First-principles data

PBEsol gives CsLi2TeI (I4mm) an isotropically averaged refractive index n(λ → ∞) of 2.036 and a Δn (ne − no) of -0.027.

PBEsol predicts that Ba2BN2I (R-3m) has an isotropically averaged refractive index n(λ → ∞) of 2.040 and a Δn (ne − no) of 0.062.